Simulation summary

the aqueous cleavage of the Ga-As bond of GaCl2(H2O)-AsH2 (a cluster model of GaAs) by HBr, 3 further explicit waters, etchant at 1 mol/L, its parts already together, a path on which the metal first binds the new group; B3LYP-D4/C-PCM (remark: this method missed its lab check; the metal has fewer neighbors than in many solids, so may react far more easily than its film; the metal may hold too few waters; ωB97M-V's barriers on metals are below measured ones); Gibbs energy rise at 25 °C (between the two points that set ωB97M-V's barrier) 34.6 kJ/mol
hydrolysis of the Ga–P bond in the GaP cluster model Ga(OH)2(H2O)-PH2 by H2O in aqueous solution, pure-water hydrolysis, 4 explicit water molecules added; B3LYP-D4/C-PCM (remark: this method missed its lab check; the metal has fewer neighbors than in many solids, so may react far more easily than its film; the metal may hold too few waters; ωB97M-V's barriers on metals are below measured ones); Gibbs energy rise at 25 °C (between the two points that set ωB97M-V's barrier) 64.6 kJ/mol
aqueous cleavage of the B-O bond of [B(OH)2(OOH)-OH]⁻ by H2O2 (keeping its O-O bond), 3 additional explicit water molecules, 1 M etchant, dissociative pathway; B3LYP-D4/C-PCM (remark: this method missed its lab check); Gibbs energy rise at 25 °C (between the two points that set ωB97M-V's barrier) 50.9 kJ/mol
Hf-O bond-breaking step in the wet etch of HfF3-OSi(OH)3 (cluster model of Hf silicate) by aqueous H2O2 (O-O bond retained), 3 additional explicit water molecules, 1 M etchant, pathway in which the metal first binds the incoming group; B3LYP-D4/C-PCM (remark: this method missed its lab check; the metal has fewer neighbors than in many solids, so may react far more easily than its film; the metal may hold too few waters; ωB97M-V's barriers on metals are below measured ones; forms with a further bridge, which can be much lower, were left out); Gibbs energy rise at 25 °C (between the two points that set ωB97M-V's barrier) 68.9 kJ/mol
aqueous cleavage of the Si-O bond of Si(OH)-O at a corner of the cage Si4O6, whose other corners bear H (a cluster model of SiO2) by HF with H3O⁺, 3 more waters included explicitly, 1 mol dm⁻³ etchant with its components already associated, proceeds associatively; B3LYP-D4/C-PCM (remark: this method missed its lab check); Gibbs energy rise at 25 °C (between the two points that set ωB97M-V's barrier) 42.2 kJ/mol
aqueous cleavage of the Si-N bond of Si(SiH3)(NH2)2-NHSiH3 (a cluster model of silicon-rich nitride) by water, +3 explicit H2O, pure H2O, associative; B3LYP-D4/C-PCM (remark: this method missed its lab check; ωB97M-V's Si-N barriers are far below those from measured etch rates); Gibbs energy rise at 25 °C (between the two points that set ωB97M-V's barrier) 70.3 kJ/mol
aqueous oxidation of the Si-C bond of Si(OSiH3)3-CH3 (a cluster model of a low-k organosilicate) by HO2⁻, 1 M etchant, +3 explicit H2O, multi-step oxidation; B3LYP-D4/C-PCM (remark: this method missed its lab check); Gibbs energy rise at 25 °C (between the two points that set ωB97M-V's barrier) 102.3 kJ/mol
Si-Ge bond oxidation in SiGe (modeled as a SiH(GeH3)(OH)-GeH3 cluster) by peracetic acid (PAA) in aqueous solution, 1 M etchant, +3 explicit H2O, multi-step oxidation; B3LYP-D4/C-PCM (remark: this method missed its lab check; ωB97M-V's barriers for Ge and SiGe are far above those from measured etch rates); Gibbs energy rise at 25 °C (between the two points that set ωB97M-V's barrier) 63.3 kJ/mol
Si-N bond scission by aqueous H3PO4 in Si(NHSiH3)(NH2)2-NHSiH3 (a model cluster for Si3N4), associative attack at 1 molar etchant, with 3 more water molecules included explicitly; B3LYP-D4/C-PCM (remark: this method missed its lab check; probably overstates the barrier, as another protonated group would leave first; ωB97M-V's Si-N barriers are far below those from measured etch rates); Gibbs energy rise at 25 °C (between the two points that set ωB97M-V's barrier) 45.7 kJ/mol
the aqueous cleavage of the B-O bond of B(OH)2-OSi(OH)3 (a cluster model of borosilicate glass) by water (helped by H2SO4), 3 further explicit waters, etchant at 1 mol/L, its parts already together, associative path; B3LYP-D4/C-PCM (remark: this method missed its lab check); Gibbs energy rise at 25 °C (between the two points that set ωB97M-V's barrier) 41.9 kJ/mol
aqueous cleavage of the Sn-O bond of Sn(OH)3-OGa(OH)2(H2O) (a cluster model of an oxide of In, Ga, Zn or Sn, such as IGZO or ITO) by OH⁻, microsolvated by 3 additional H2O, c(etchant) = 1 mol/L, bond hydrolysis; B3LYP-D4/C-PCM (remark: this method missed its lab check; the metal has fewer neighbors than in many solids, so may react far more easily than its film; the metal may hold too few waters; ωB97M-V's barriers on metals are below measured ones; forms with a further bridge, which can be much lower, were left out); Gibbs energy rise at 25 °C (between the two points that set ωB97M-V's barrier) 43.4 kJ/mol
the aqueous cleavage of the Si-N bond of Si(NH2)2F-NHSiH3 (a cluster model of silicon nitride) by F⁻, 2 further explicit waters, etchant at 1 mol/L, associative path; B3LYP-D4/C-PCM (remark: this method missed its lab check; ωB97M-V's Si-N barriers are far below those from measured etch rates); Gibbs energy rise at 25 °C (between the two points that set ωB97M-V's barrier) 63.5 kJ/mol
rupture of the Si–O linkage of Si(OH)3-OH by the F⁻ anion with water as solvent, associative attack at 1 molar etchant, with 3 more water molecules included explicitly; B3LYP-D4/C-PCM (remark: this method missed its lab check); Gibbs energy rise at 25 °C (between the two points that set ωB97M-V's barrier) 81.8 kJ/mol
oxidation of the Ge–Si bond in the SiGe cluster model Ge(SiH3)(OH)2-SiH3 by H2SO5 in aqueous solution, microsolvated by 3 additional waters, 1 M etchant with its components preassociated, oxidation via a stepwise route; B3LYP-D4/C-PCM (remark: this method missed its lab check; a lower path may exist; ωB97M-V's barriers for Ge and SiGe are far above those from measured etch rates); Gibbs energy rise at 25 °C (between the two points that set ωB97M-V's barrier) 69.3 kJ/mol
HF-induced splitting of Al(OH)F(H2O)-OAl(OH)2(H2O) (Al2O3 model cluster) at its Al–O bond under aqueous conditions, 3 additional explicit water molecules, 1 M etchant, pathway in which the metal first binds the incoming group; B3LYP-D4/C-PCM (remark: this method missed its lab check; the metal has fewer neighbors than in many solids, so may react far more easily than its film; the metal may hold too few waters; ωB97M-V's barriers on metals are below measured ones; forms with a further bridge, which can be much lower, were left out); Gibbs energy rise at 25 °C (between the two points that set ωB97M-V's barrier) 45.2 kJ/mol
Si-N bond scission by aqueous HCl in Si(NH2)3-NHSiH3 (a model cluster for Si3N4), 3 more waters included explicitly, 1 mol dm⁻³ etchant with its components already associated, proceeds associatively; B3LYP-D4/C-PCM (remark: this method missed its lab check; probably overstates the barrier, as another protonated group would leave first; ωB97M-V's Si-N barriers are far below those from measured etch rates); Gibbs energy rise at 25 °C (between the two points that set ωB97M-V's barrier) 119.7 kJ/mol
the aqueous oxidation of the Si-Si bond of Si(SiH3)(OH)2-SiH3 (a cluster model of silicon) by H2O2 with NH3, 3 further explicit waters, etchant at 1 mol/L, its parts already together, multistep oxidation; B3LYP-D4/C-PCM (remark: this method missed its lab check); Gibbs energy rise at 25 °C (between the two points that set ωB97M-V's barrier) 53.6 kJ/mol
aqueous-phase silicon–oxygen bond scission by H3PO4 in silicon oxynitride modeled as the Si(OSiH3)2(NH2)-OSiH3 cluster, associative attack at 1 molar etchant, with 3 more water molecules included explicitly; B3LYP-D4/C-PCM (remark: this method missed its lab check; probably overstates the barrier, as another protonated group would leave first); Gibbs energy rise at 25 °C (between the two points that set ωB97M-V's barrier) 58.8 kJ/mol
aqueous Ge(OH)3-Cl + HF reaction (Ge-Cl cleavage), associative attack at 1 molar etchant, with 3 more water molecules included explicitly; B3LYP-D4/C-PCM (remark: this method missed its lab check); Gibbs energy rise at 25 °C (between the two points that set ωB97M-V's barrier) 32.3 kJ/mol
wet-etch step in which aqueous F⁻ together with NH4⁺ breaks the Si-O bond of SiF3-OSi(OH)3 (cluster model for SiO2), 3 more waters included explicitly, 1 mol dm⁻³ etchant with its components already associated, proceeds associatively; B3LYP-D4/C-PCM (remark: this method missed its lab check); Gibbs energy rise at 25 °C (between the two points that set ωB97M-V's barrier) 41.6 kJ/mol
rupture of the Si–Ge linkage of Si(GeH3)(OH)2-GeH3 (a molecular model of SiGe) on attack by HF together with CH3COOH in water, 3 more waters included explicitly, 1 mol dm⁻³ etchant with its components already associated, proceeds associatively; B3LYP-D4/C-PCM (remark: this method missed its lab check; ωB97M-V's barriers for Ge and SiGe are far above those from measured etch rates); Gibbs energy rise at 25 °C (between the two points that set ωB97M-V's barrier) 64.1 kJ/mol
the aqueous oxidation of the Si-Si bond of SiH2(OH)-SiH3 (a cluster model of silicon) by HO2⁻, 3 further explicit waters, etchant at 1 mol/L, multistep oxidation; B3LYP-D4/C-PCM (remark: this method missed its lab check); Gibbs energy rise at 25 °C (between the two points that set ωB97M-V's barrier) 35.6 kJ/mol
the aqueous cleavage of the Si-O bond of Si(C3H7)(OH)2-OSiH3 (a cluster model of a low-k film or a silane's monolayer) by water, 3 further explicit waters, in pure water, associative path; B3LYP-D4/C-PCM (remark: this method missed its lab check); Gibbs energy rise at 25 °C (between the two points that set ωB97M-V's barrier) 122.6 kJ/mol
Si-N bond breaking by H2O (H3PO4-assisted, aqueous, Si3N4 cluster model Si(OH)3-NH2), associative attack at 1 molar etchant, with 3 more water molecules included explicitly; B3LYP-D4/C-PCM (remark: this method missed its lab check; ωB97M-V's Si-N barriers are far below those from measured etch rates); Gibbs energy rise at 25 °C (between the two points that set ωB97M-V's barrier) 31.2 kJ/mol
Si–O bond cleavage in Si(OSiH3)2(OH)-OSiH3 (SiO2 cluster model) by HO2⁻ in aqueous solution with the anion's O–O bond left intact, associative attack at 1 molar etchant, with 3 more water molecules included explicitly; B3LYP-D4/C-PCM (remark: this method missed its lab check); Gibbs energy rise at 25 °C (between the two points that set ωB97M-V's barrier) 75.7 kJ/mol
rupture of the Si–O linkage of Si(OH)3-OSiH3 (a molecular model of SiO2) on attack by HF together with CH3COOH in water, 3 more waters included explicitly, 1 mol dm⁻³ etchant with its components already associated, proceeds associatively; B3LYP-D4/C-PCM (remark: this method missed its lab check); Gibbs energy rise at 25 °C (between the two points that set ωB97M-V's barrier) 46.0 kJ/mol
HCl-induced splitting of GeF3-OGe(OH)3 (GeO2 model cluster) at its Ge–O bond under aqueous conditions, 3 more waters included explicitly, 1 mol dm⁻³ etchant with its components already associated, proceeds associatively; B3LYP-D4/C-PCM (remark: this method missed its lab check); Gibbs energy rise at 25 °C (between the two points that set ωB97M-V's barrier) 20.7 kJ/mol
wet-etch step in which aqueous F⁻ together with NH4⁺ breaks the Ge-Si bond of Ge(SiH3)(OH)2-SiH3 (cluster model for SiGe), 3 more waters included explicitly, 1 mol dm⁻³ etchant with its components already associated, proceeds associatively; B3LYP-D4/C-PCM (remark: this method missed its lab check; ωB97M-V's barriers for Ge and SiGe are far above those from measured etch rates); Gibbs energy rise at 25 °C (between the two points that set ωB97M-V's barrier) 143.2 kJ/mol
the aqueous oxidation of the Si-Si bond of SiH2(OH)-SiH2F (a cluster model of silicon) by HO2⁻, 3 further explicit waters, etchant at 1 mol/L, multistep oxidation; B3LYP-D4/C-PCM (remark: this method missed its lab check); Gibbs energy rise at 25 °C (between the two points that set ωB97M-V's barrier) 24.0 kJ/mol
the aqueous cleavage of the Hf-O bond of Hf(OH)3-OHf(OH)3 (a cluster model of HfO2) by HF, 3 further explicit waters, etchant at 1 mol/L, a path on which the metal first binds the new group; B3LYP-D4/C-PCM (remark: this method missed its lab check; the metal has fewer neighbors than in many solids, so may react far more easily than its film; the metal may hold too few waters; ωB97M-V's barriers on metals are below measured ones; forms with a further bridge, which can be much lower, were left out); Gibbs energy rise at 25 °C (between the two points that set ωB97M-V's barrier) 49.4 kJ/mol
aqueous cleavage of the Ge-Si bond of Ge(OSiH3)(SiH3)2-SiH3 (a cluster model of SiGe under its native oxide) by F⁻, associative attack at 1 molar etchant, with 3 more water molecules included explicitly; B3LYP-D4/C-PCM (remark: this method missed its lab check; ωB97M-V's barriers for Ge and SiGe are far above those from measured etch rates); Gibbs energy rise at 25 °C (between the two points that set ωB97M-V's barrier) 158.2 kJ/mol
the aqueous cleavage of the Si-Si bond of SiH2(OH)-Si(SiH3)3 (a cluster model of silicon) by F⁻, 3 further explicit waters, etchant at 1 mol/L, associative path; B3LYP-D4/C-PCM (remark: this method missed its lab check; B3LYP-D4 and ωB97M-V disagree, so the saddle may be misplaced); Gibbs energy rise at 25 °C (between the two points that set ωB97M-V's barrier) 78.9 kJ/mol